DFT results

CsKCuCl4 (space group P21/m); r2SCAN+U+rVV10; number of 3p electrons per chlorine atom in filled states 5.7; occupied Cl 3p band center relative to the valence band maximum -1.52 eV
TaHfCrO<sub>6</sub> (space group P4<sub>2</sub>nm, no. 102); r2SCAN+U; number of 2p electrons per oxygen atom in filled states 4.9; occupied O 2p band center relative to the valence band maximum -3.15 eV
half-Heusler BiIrHf (space group F-43m, no. 216); r2SCAN; number of 6p electrons per bismuth atom in filled states 3.5; Bi 6p-band center vs. E<sub>F</sub> (occupied states) -3.72 eV
Sn<sub>3</sub>Ca<sub>4</sub>Sr<sub>3</sub>N<sub>2</sub> (space group Cmmm, no. 65); r2SCAN; number of 5s electrons per tin atom in filled states 1.7; Sn 5s-band center vs. E<sub>F</sub> (occupied states) -7.15 eV; number of 5p electrons per tin atom in filled states 3.8; Sn 5p-band center vs. E<sub>F</sub> (occupied states) -1.84 eV; number of 2p electrons per nitrogen atom in filled states 4.9; N 2p-band center vs. E<sub>F</sub> (occupied states) -2.02 eV
Ir<sub>2</sub>TiMg (space group Fm-3m, no. 225); r2SCAN; number of 3d electrons per titanium atom in filled states 2.8; occupied Ti 3d band center relative to the valence band maximum -3.15 eV; number of 5d electrons per iridium atom in filled states 8.2; occupied Ir 5d band center relative to the valence band maximum -3.41 eV
In<sub>3</sub>Zn<sub>3</sub>Zr<sub>2</sub> (space group Pmmm, no. 47); r2SCAN; number of 4d electrons per zirconium atom in filled states 3.6; Zr 4d-band center vs. E<sub>F</sub> (occupied states) -1.91 eV; number of 3d electrons per zinc atom in filled states 9.9; Zn 3d-band center vs. E<sub>F</sub> (occupied states) -7.47 eV; number of 5s electrons per indium atom in filled states 1.2; In 5s-band center vs. E<sub>F</sub> (occupied states) -6.14 eV
CrSnO4 (space group I-4m2); r2SCAN+U; number of 2p electrons per oxygen atom in filled states 4.9; O 2p-band center vs. E<sub>F</sub> (occupied states) -3.17 eV
GaPt<sub>4</sub>Ba<sub>2</sub>Sb<sub>3</sub> (space group P-4m2, no. 115); r2SCAN; number of 4p electrons per gallium atom in filled states 2.2; Ga 4p-band center vs. E<sub>F</sub> (occupied states) -3.18 eV; number of 5s electrons per antimony atom in filled states 1.7; Sb 5s-band center vs. E<sub>F</sub> (occupied states) -9.95 eV; number of 5p electrons per antimony atom in filled states 3.6; Sb 5p-band center vs. E<sub>F</sub> (occupied states) -3.73 eV
BaCa2Mg3 (space group P4/mmm); r2SCAN; number of 5p electrons per barium atom in filled states 6.0; Ba 5p-band center vs. E<sub>F</sub> (occupied states) -14.16 eV
Zr<sub>5</sub>Ge<sub>2</sub>As<sub>2</sub> (space group Cmce, no. 64); r2SCAN; number of 4d electrons per zirconium atom in filled states 3.1; Zr 4d-band center vs. E<sub>F</sub> (occupied states) -2.37 eV; number of 4s electrons per germanium atom in filled states 1.3; Ge 4s-band center vs. E<sub>F</sub> (occupied states) -9.39 eV; number of 4p electrons per germanium atom in filled states 3.0; Ge 4p-band center vs. E<sub>F</sub> (occupied states) -3.31 eV
LaY2In (space group Immm); r2SCAN; number of 5d electrons per lanthanum atom in filled states 2.3; La 5d-band center vs. E<sub>F</sub> (occupied states) -1.16 eV; number of 4f electrons per lanthanum atom in filled states 0.1; La 4f-band center vs. E<sub>F</sub> (occupied states) -0.76 eV; number of 4d electrons per yttrium atom in filled states 1.9; Y 4d-band center vs. E<sub>F</sub> (occupied states) -0.98 eV
Al<sub>3</sub>Cu<sub>2</sub>PdZr<sub>2</sub>Hf (space group Amm2, no. 38); r2SCAN; number of 5d electrons per hafnium atom in filled states 3.0; Hf 5d-band center vs. E<sub>F</sub> (occupied states) -2.08 eV; number of 4d electrons per zirconium atom in filled states 3.1; Zr 4d-band center vs. E<sub>F</sub> (occupied states) -1.90 eV; number of 4d electrons per palladium atom in filled states 9.2; Pd 4d-band center vs. E<sub>F</sub> (occupied states) -4.31 eV
RbFr<sub>3</sub>S<sub>2</sub> (space group P-4m2, no. 115); r2SCAN+rVV10; number of 4p electrons per rubidium atom in filled states 6.0; occupied Rb 4p band center relative to the valence band maximum -11.32 eV; number of 3p electrons per sulfur atom in filled states 5.4; occupied S 3p band center relative to the valence band maximum -0.46 eV
TiScGe<sub>4</sub> (space group Amm2, no. 38); r2SCAN; number of 3d electrons per scandium atom in filled states 2.0; Sc 3d-band center vs. E<sub>F</sub> (occupied states) -2.12 eV; number of 3d electrons per titanium atom in filled states 3.0; Ti 3d-band center vs. E<sub>F</sub> (occupied states) -1.90 eV; number of 4s electrons per germanium atom in filled states 1.4; Ge 4s-band center vs. E<sub>F</sub> (occupied states) -8.65 eV
In<sub>3</sub>AuSr<sub>4</sub> (space group P4/mmm, no. 123); r2SCAN; number of 5d electrons per gold atom in filled states 9.9; Au 5d-band center vs. E<sub>F</sub> (occupied states) -4.33 eV; number of 5s electrons per indium atom in filled states 1.6; In 5s-band center vs. E<sub>F</sub> (occupied states) -5.14 eV; number of 5p electrons per indium atom in filled states 2.7; In 5p-band center vs. E<sub>F</sub> (occupied states) -1.18 eV
Mo<sub>3</sub>La<sub>2</sub>O<sub>12</sub> (space group C2/c, no. 15); r2SCAN; number of 5d electrons per lanthanum atom in filled states 1.0; occupied La 5d band center relative to the valence band maximum -2.72 eV; number of 4f electrons per lanthanum atom in filled states 0.2; occupied La 4f band center relative to the valence band maximum -1.71 eV; number of 4d electrons per molybdenum atom in filled states 3.4; occupied Mo 4d band center relative to the valence band maximum -3.59 eV
Pt<sub>9</sub>NbZr<sub>2</sub> (space group P4/mmm, no. 123); r2SCAN; number of 4d electrons per zirconium atom in filled states 2.9; Zr 4d-band center vs. E<sub>F</sub> (occupied states) -4.60 eV; number of 4d electrons per niobium atom in filled states 4.1; Nb 4d-band center vs. E<sub>F</sub> (occupied states) -4.16 eV; number of 5d electrons per platinum atom in filled states 8.9; Pt 5d-band center vs. E<sub>F</sub> (occupied states) -4.48 eV
LaCo2Ge2 (space group I4/mmm); r2SCAN; number of 4s electrons per germanium atom in filled states 1.4; Ge 4s-band center vs. E<sub>F</sub> (occupied states) -9.07 eV; number of 4p electrons per germanium atom in filled states 3.0; Ge 4p-band center vs. E<sub>F</sub> (occupied states) -3.20 eV
Mg3Ag4Ga2 (space group C2/m); r2SCAN; number of 4d electrons per silver atom in filled states 9.8; Ag 4d-band center vs. E<sub>F</sub> (occupied states) -5.54 eV; number of 4s electrons per gallium atom in filled states 1.3; Ga 4s-band center vs. E<sub>F</sub> (occupied states) -6.81 eV; number of 4p electrons per gallium atom in filled states 2.9; Ga 4p-band center vs. E<sub>F</sub> (occupied states) -3.37 eV
Rh<sub>5</sub>Sc<sub>2</sub>Si<sub>3</sub> (space group Cmc2<sub>1</sub>, no. 36); r2SCAN; number of 3d electrons per scandium atom in filled states 1.8; Sc 3d-band center vs. E<sub>F</sub> (occupied states) -2.55 eV; number of 4d electrons per rhodium atom in filled states 8.4; Rh 4d-band center vs. E<sub>F</sub> (occupied states) -3.09 eV; number of 3p electrons per silicon atom in filled states 2.8; Si 3p-band center vs. E<sub>F</sub> (occupied states) -4.16 eV
Ni2CuAl (space group I4/mmm); r2SCAN; number of 3d electrons per nickel atom in filled states 9.0; Ni 3d-band center vs. E<sub>F</sub> (occupied states) -1.91 eV; number of 3d electrons per copper atom in filled states 9.7; Cu 3d-band center vs. E<sub>F</sub> (occupied states) -3.22 eV; number of 3p electrons per aluminum atom in filled states 2.6; Al 3p-band center vs. E<sub>F</sub> (occupied states) -4.12 eV
K3Al2(PO4)3 (space group Pna21); r2SCAN; number of 3p electrons per potassium atom in filled states 6.0; occupied K 3p band center relative to the valence band maximum -11.26 eV; number of 3p electrons per aluminum atom in filled states 0.7; occupied Al 3p band center relative to the valence band maximum -5.15 eV; number of 3p electrons per phosphorus atom in filled states 1.1; occupied P 3p band center relative to the valence band maximum -5.29 eV
Ca2Pd3Sn2 (space group R3m); r2SCAN; number of 4d electrons per palladium atom in filled states 9.5; Pd 4d-band center vs. E<sub>F</sub> (occupied states) -3.05 eV; number of 5s electrons per tin atom in filled states 1.6; Sn 5s-band center vs. E<sub>F</sub> (occupied states) -7.41 eV; number of 5p electrons per tin atom in filled states 3.2; Sn 5p-band center vs. E<sub>F</sub> (occupied states) -2.49 eV
PdY<sub>2</sub>Ca (space group P4/mmm, no. 123); r2SCAN; number of 4d electrons per yttrium atom in filled states 2.0; Y 4d-band center vs. E<sub>F</sub> (occupied states) -1.65 eV; number of 4d electrons per palladium atom in filled states 9.3; Pd 4d-band center vs. E<sub>F</sub> (occupied states) -3.55 eV